Simulation summary

We ran r²SCAN+rVV10 on the (211) surface of PbS (Pnma) (remark: perhaps lowered by a distortion) and found that its E_surf is 0.38 J m⁻². When MgHfO3(0001) surface (#161) is calculated with r2SCAN (remark: may be polar), the E_surf is 1.93 J m⁻². We ran r2SCAN on Ca2ScNbO6(1 1 1) surface (#14) and found that its E_surf is 1.33 J m⁻². When LaV3O9(1 0 1) surface (#11) is calculated with r2SCAN, the E_surf is 0.53 J m⁻². We ran r2SCAN on Li4Ba3As4(1 1 0) surface (#71) (remark: may be polar) and found that its E_surf is 0.83 J m⁻². We ran r2SCAN on the (011) surface of LiNd2OsO6 (P21/c) (remark: may be polar) and found that its E_surf is 1.24 J m⁻². When Tl2ZnSnTe4(1 0 0) surface (#121) is calculated with r²SCAN+rVV10, the E_surf is 0.32 J m⁻². We ran r2SCAN on Hf2TlC MAX phase(10-10) surface and found that its E_surf is 1.84 J m⁻². When Ti2NbBi(1 1 1) surface (#131) is calculated with r2SCAN, the E_surf is 1.48 J m⁻². We ran r²SCAN+rVV10 on BaPt(11-24) surface (#194) and found that its E_surf is 0.86 J m⁻². We ran r2SCAN on the (001) surface of LiNb8O10 (I41/amd) and found that its E_surf is 0.85 J m⁻². We ran r2SCAN on Ni7Zn2Ga3(0 1 3) surface (#69) (treated as non-magnetic) and found that its E_surf is 1.60 J m⁻².